Computed values

## monoclinic As1 Na1 S2 in P2₁/c
DFT-r2SCAN results
quadrupole coupling size (As): 165 MHz
highest NQR line (As): 84.8 MHz